| Formula | Symmetry | Case | Functional | Mobility of electrons at 300 K by AMSET along the second-best axis [cm²/(V s)] | Share of polar phonons in the pure crystal's scattering of electrons at 300 K [%] | Rate at which polar phonons scatter electrons in the pure crystal at 300 K [per ps] | Mobility with 10¹⁹ electrons per cm³ at 300 K by AMSET [cm²/(V s)] | Conductivity with 10¹⁹ electrons per cm³ at 300 K by AMSET [S/cm] | Peak power factor with electrons at 300 K by AMSET along the best axis [μW/(cm K²)] |
|---|---|---|---|---|---|---|---|---|---|
| monoclinic Ag$_{2}$HgSiSe$_{3}$S | Cm | temperature: 300, carriers: electrons, doping: 19 | r2SCAN | 223 | 92 | 54.3 | 155 | 248 | 2.6 |